Computed values

1. a perfect crystal of fcc Cu, pulled normal to (221) at 0 K with the lateral lattice held and no shear, in its smallest cell, which allows no slip, tension positive: RPBE normal traction at 18% strain 16.9 GPa, normal traction at 21% strain 17.3 GPa, normal traction at 24% strain 17.5 GPa, normal traction at 24.75% strain 17.5 GPa, normal traction at 25.5% strain 17.5 GPa, normal traction at 27% strain 17.4 GPa